Computed values

At the rev-vdW-DF2//r2SCAN+rVV10 level, a neutral N atom on C's site in H-covered diamond(001)-2×1 (1.01 nm² cell) (remark: r2SCAN+rVV10 missed its lab check; a carrier lies partly on the slab's underside) shows a segregation energy from the ninth atomic layer to the top atomic layer, with that site's H gone to the gas as ½ H2 (negative if favourable) of -2.69 eV.